Simulation summary

The reaction NH3(g) → NH2* + H* (dissociative adsorption; NH2 goes to the Si atom and H to the Ge atom) at the two atoms of one dimer (bare Si and bare Ge) on otherwise H-passivated Si(001)-2×1 surface (2.36 nm² supercell) was studied in transition-state theory on ωB97M-V//r2SCAN+rVV10 (remark: r2SCAN+rVV10 missed its lab check on barriers), where its log10 of the rate constant of crossing the barrier in s⁻¹ (from the adsorbed state, 1000 °C) equals 8.8.
the reaction Ti(NH2)Cl2* → Ti(NH2)Cl* + Cl* on N/Ti-terminated TiN(100) was studied in harmonic transition-state theory on r2SCAN+rVV10//rev-vdW-DF2 (remark: the same calculation in rev-vdW-DF2 missed its lab check on barriers), where its log10 of the forward rate constant in s⁻¹ (200 °C) equals 4.3, its log10 of the forward rate constant in s⁻¹ (300 °C) equals 5.8, its log10 of the forward rate constant in s⁻¹ (400 °C) equals 6.8 and its log10 of the backward rate constant in s⁻¹ (300 °C, per site at unit coverages) equals 10.3.
Within transition-state theory on r2SCAN+rVV10, a single Si adatom on bare C54-TiSi2(001) (remark: this method missed its lab check on barriers; the thin slab distorts; the surface is metastable, as it has a lower form) is found to have a rate per path of hopping in the easiest direction (25 °C) of 2.3e-06 s⁻¹, a rate per path of hopping in the easiest direction (100 °C) of 0.011 s⁻¹, a rate per path of hopping in the easiest direction (250 °C) of 180 s⁻¹ and a rate per path of hopping in the easiest direction (400 °C) of 40000 s⁻¹.
An O atom (neighbours Zn at 1.96 Å (which has 4 O), In at 2.18 Å (4 O), In at 2.19 Å (3 O), In at 2.22 Å (5 O); 3.36 Å from the defect) at an O vacancy holding one H (charge 0; as H on metal; the missing O was bonded to 2 In and 1 Zn; nearest metals In at 1.9 Å, In at 2.2 Å, Zn at 2.4 Å, Ga at 3.4 Å and Ga at 3.6 Å) in am-InGaZnO4 was studied in DFT (r2SCAN) (remark: a learned potential made the glass; it may ionize in a larger cell; this form is never the stable one in HSE06), where its net s spin on the atom (in its PAW sphere) equals 0.011 electrons and its net p spin on the atom (in its PAW sphere) equals 0.059 electrons.
Within LC-ωPBE-D3(BJ)/SMD//B3LYP-D4, the aqueous cleavage of the In-O bond of In(OH)2(H2O)-OIn(OH)2(H2O) (a cluster model of In2O3) by HBr (3 further explicit waters, etchant at 1 mol/L, its parts already together, a path on which the metal first binds the new group) (remark: this method missed its lab check; a structure keeps a stray imaginary mode; includes the metal's uptake of water; the metal may hold too few waters; forms with a further bridge, which can be much lower, were left out) is found to have a Gibbs energy of the intermediate relative to the separated reactants (with the bond whole and a new group other than water on the metal, 25 °C) of -114.1 kJ/mol.
gaseous Hf(OH)3⁺ (singlet, cation of: trihydroxohafnium) was studied in ωB97X-D3(BJ), where its Hirshfeld charge on the Hf atom equals 1.32 e and its Hirshfeld charge on each hydroxo ligand equals -0.11 e.
Within RPBE//rev-vdW-DF2, atomic bromine adsorbed on molybdenum (110) with boron preadsorbed at 23.2 atoms/nm² (supercell area of 1.12 nm²) (remark: the same calculation in rev-vdW-DF2 missed its lab check on clean surfaces) is found to have an adsorption energy (negative if bound) of -2.21 eV and a change in adsorption energy from the clean surface (positive if weaker) of 1.24 eV.
Within PBEsol ΔSCF on HSE06 geometries, an O atom (bonded to 2 Al at 1.84 to 1.89 Å and 1 Zn at 1.87 Å; 3.2 Å from the defect's centre; 0.3 Å into the amorphous Al2O3 from the interface) at C on O's site with added H (charge +3; 1.8 Å into the amorphous InGaZn4O7 from the interface) in a stack of amorphous Al2O3 on amorphous InGaZn4O7 (remark: atoms' shifts narrowly missed their lab check; one small model of the interface; includes a wider rearrangement of the stack; a lower structure may be missing) is found to have a core-level O 1s binding-energy shift (relative to the same atom without the defect) of 0.24 eV, an initial-state part of the O 1s shift (relative to the same atom without the defect) of 0.30 eV and a final-state (screening) part of the O 1s shift (relative to the same atom without the defect) of -0.06 eV.
Within r2SCAN + T-matrix and Boltzmann transport, the point defect B_Mg in rock-salt MgO (charge state +1, off-center B, free-carrier scattering neglected, defect concentration 1×10²⁰ cm⁻³) (remark: this method missed its lab check on dopants that give free carriers) is found to have a mean phonon-defect scattering rate from the mass change alone (2 THz) of 0.026 ns⁻¹, a mean phonon-defect scattering rate from the mass change alone (3 THz) of 0.13 ns⁻¹, a mean phonon-defect scattering rate from the mass change alone (4 THz) of 0.43 ns⁻¹, a mean phonon-defect scattering rate from the mass change alone (6 THz) of 2.2 ns⁻¹, a mean phonon-defect scattering rate from the mass change alone (8 THz) of 8.9 ns⁻¹ and a mean phonon-defect scattering rate from the mass change alone (12 THz) of 15 ns⁻¹.
Within ωB97M-V//ωB97X-D3(BJ), the gas-phase ligand exchange Al(CH3CH(CH3)O)(CH3)2 + Si2H6 → AlH(CH3CH(CH3)O)(CH3) + CH3SiH2SiH3 (remark: not checked against measurements) is found to have an activation enthalpy at 298 K (from separated reactants, singlet path) of 98.0 kJ/mol.
gaseous NbF2⁻ (triplet, anion of: niobium difluoride) was studied in ωB97X-D3(BJ), where its Hirshfeld charge on the Nb atom equals -0.26 e, its Hirshfeld charge on each F atom equals -0.37 e, its Hirshfeld spin population on the Nb atom equals 2.00 and its Hirshfeld spin population on each F atom equals 0.00.
the reaction Ir(acac)* + H* → Ir* + Hacac* on Al/Ir-terminated IrAl(110) (Hacac: acetylacetone (enol), acac: acetylacetonate) was studied in r2SCAN+rVV10//rev-vdW-DF2 (remark: this method puts whole depositions too far uphill), where its reaction energy (each species adsorbed separately) equals 0.87 eV.
wurtzite AlN co-doped with Zn (25% of cation sites) and Ge (25% of cation sites) (no applied stress, one SQS realization with cell contents Al24Zn12Ge12N48, uniformly poled (one domain)) was studied in DFT (r2SCAN) (remark: the same calculation in r2SCAN+rVV10 missed its lab check), where its piezoelectric constant d33 equals 3.2 pm/V, its piezoelectric constant d31 equals -1.5 pm/V, its piezoelectric constant d15 equals -3.0 pm/V and its piezoelectric constant d33,f of a clamped film (along c) equals 2.39 pm/V.
Within r2SCAN+rVV10, the reaction [C6H6N]* + Hf(OtBu)4 → OtBu* + [C6H6N]Hf(OtBu)3 (Hf(OtBu)4 = tetrakis(tert-butoxo)hafnium) at a full inhibitor layer of aniline (bound by aniline → C6H6N* + ½ H2; 5.4 per nm²) on bare Cu(111) surface (surface cell area 1.48 nm²) (remark: a surface atom is drawn up, over an unknown barrier; an inhibitor lifts off the surface, over an unknown barrier; an unconfirmed saddle) is found to have a Bader charge of the reacting Cu atom at the transition state of 0.67 e, a Bader charge of the reacting N atom at the transition state of -1.30 e, a Bader charge of the reacting Hf atom at the transition state of 2.56 e and a Bader charge of the reacting O atom at the transition state of -1.19 e.
Within rev-vdW-DF2, gaseous AlC7H14N3, the monomer of Al2(C5H8N3)2(Me)4 (C5H8N3 has SMILES C1CN2CC[N-]C2=N1) (from the crystal with space group P-1, 2 formula units per primitive cell, an ordered model of a disordered crystal) is found to have a dipole moment of 3.97 D.
Within binary-encounter-Bethe (BEB) theory on Hartree-Fock orbitals with an ωB97M-V threshold, gaseous Ru(CO)2(PF3) (name: dicarbonyl(trifluorophosphine)ruthenium) (remark: not checked against measurements; Hartree-Fock's electronic state may differ from DFT's) is found to have a total electron-impact ionization cross section at 50 eV of 13.4 Å², a total electron-impact ionization cross section at 70 eV of 15.1 Å², a total electron-impact ionization cross section at 100 eV of 15.6 Å², a total electron-impact ionization cross section at 200 eV of 13.6 Å², a total electron-impact ionization cross section at 500 eV of 8.63 Å² and a total electron-impact ionization cross section at 1000 eV of 5.41 Å².
The reaction Si (adatom) + Ga (top layer) → Si (top layer) + Ga (adatom) (an adatom's exchange into the top layer) on clean GaN(10-10) surface (1.32 nm² supercell) was studied in transition-state theory on HSE06-D3(BJ)//r2SCAN+rVV10 (remark: not checked against measurements), where its log10 of the rate constant of crossing the barrier in s⁻¹ (700 °C) equals 6.8, its log10 of the rate constant of crossing the barrier in s⁻¹ (900 °C) equals 7.6 and its log10 of the rate constant of crossing the barrier in s⁻¹ (1100 °C) equals 8.2.
Within B2GP-PLYP-D3(BJ)//ωB97X-D3(BJ), gaseous W(NMe2) (name: (dimethylamido)tungsten) (remark: not checked against measurements) is found to have a vertical ionization energy of 6.45 eV, an adiabatic ionization energy of 6.41 eV, a vertical electron affinity of 0.08 eV and an adiabatic electron affinity of 0.27 eV.
Within optB88-vdW//rev-vdW-DF2, NH2N* on Ru(0001) (remark: the same calculation in rev-vdW-DF2 missed its lab check) is found to have a formation energy (against NH3(g) and H2(g)) of 0.51 eV.
Within RPBE ΔSCF on r2SCAN+rVV10 geometries, a C atom (in C14H17Ru; bonded to H, 2 C and Ru, and to Ru of the surface) of reacted Ru(EtCp)2 (split into C14H17Ru (on Al and Ru) and H (on Ru)) on bare RuAl (110) substrate (surface coverage 1.00 nm⁻²) (remark: its lab check passed, but had no case like this; other products may be lower) is found to have a core-level C 1s binding energy (from the Fermi level, calibrated to one measured line) of 284.43 eV.
the gas-phase dissociation SnF(OH)3 → SnF(OH)2 + OH was studied in CCSD(T)//ωB97X-D3(BJ) (remark: not checked against measurements), where its bond dissociation energy at 0 K equals 3.84 eV.
Fe_i diffusion in monoclinic Ga2O3 (path: the lowest for long-range travel along one line, charge +2) was studied in hybrid DFT (HSE06) (remark: a rival form or path lies close; the supercell may bias an open shell's anisotropy; not checked against measurements), where its slope of the migration barrier with tensile biaxial strain in the (001) plane equals -22 meV/% and its slope of the migration barrier with tensile strain under uniaxial stress along [100] equals -76 meV/%.
Within hybrid DFT (HSE06), interstitial N in cubic BAs [F-43m] is found to have a distance from the N atom to its nearest neighbour, B (charge +1) of 1.38 Å, a distance from the N atom to its nearest neighbour, B (charge 0) of 1.39 Å and a distance from the N atom to its nearest neighbour, B (charge -1) of 1.38 Å.
Within PBE0-D3(BJ)//ωB97X-D3(BJ), the pre-reaction complex of the gas-phase protolysis CuCl + CH3OH → Cu(CH3O) + HCl (singlet state) (remark: not checked against measurements) is found to have an enthalpy at 298 K relative to the separated reactants of -114.8 kJ/mol.
the reaction Ga(OH2)(g) + e⁻ → Ga(g) + H2O⁺(g) + 2e⁻ was studied in PBE0-D3(BJ)//ωB97X-D3(BJ) (remark: not checked against measurements), where its thermochemical threshold energy at 0 K equals 12.62 eV.
Within rev-vdW-DF2//r2SCAN+rVV10, the reaction Mo(NMe2)4 → C8H23MoN4* + H* (by C-H scission; Mo(NMe2)4 = tetrakis(dimethylamido)molybdenum) at a full inhibitor layer of aniline (bound by aniline → C6H6N* + ½ H2; 2.0 per nm²) on bare W(110) surface (surface cell area 1.48 nm²) (remark: not checked against measurements) is found to have a reaction energy (from the separated reactants to the adsorbed products) of -1.02 eV.
Within DFT-PBEsol, antipolar orthorhombic (Pbca) HfO2 co-doped with 12.5 cat.% Gd and 12.5 cat.% Ta (no applied stress, one SQS realization with cell contents Hf24Gd4Ta4O64) (remark: not checked against measurements) is found to have a shortest edge of the pseudocubic cell of 5.023 Å, a middle edge of the pseudocubic cell of 5.079 Å and a longest edge of the pseudocubic cell of 5.237 Å.
Within rev-vdW-DF2, the reaction C2H2* + O* → CHC* + OH* on Ir(111) (remark: not checked against measurements) is found to have a reaction energy (each species adsorbed separately) of 0.82 eV.
Within r2SCAN+rVV10 on r2SCAN geometries, copper interstitial in amorphous HfAl2O5 (lowest-energy site per supercell, averaged over supercells) (remark: not checked against measurements; a learned potential made the glass; a charge between them is left out, as it didn't stay on the guest) is found to have a transition level above valence band (+1/-1) of 3.57 eV.
the gas-phase dissociative ionization e⁻ + SeH(OMe) → SeH⁺ + OCH3 + 2 e⁻ was studied in B2GP-PLYP-D3(BJ)//ωB97X-D3(BJ) (remark: not checked against measurements), where its thermochemical threshold energy at 0 K equals 11.83 eV.
Within r2SCAN on r2SCAN+rVV10 geometries, a surface Hf atom (bonded to 6 O, and to O of the adsorbate; 1.7 Å below the adsorbate-free surface's top heavy atom) beside adsorbed atomic O on hydroxylated monoclinic HfO2(-111), with 2.3 terminal OH and 2.3 bridging OH per nm² (coverage 0.76 per nm²) is found to have a Bader charge of Hf (ground state) of 2.65 e and a Bader charge of Hf (with the core hole, counting its charge) of 2.79 e.
monoclinic (P21/c) ZrO2 with Y on 6.25% of the cation sites, Ti on 3.12% of the cation sites and compensating vacancies on 1.56% of the O sites (stress-free, one quasi-random Zr29Y2TiO63 cell) was studied in DFT (LDA) (remark: not checked against measurements), where its mean optical permittivity equals 5.24.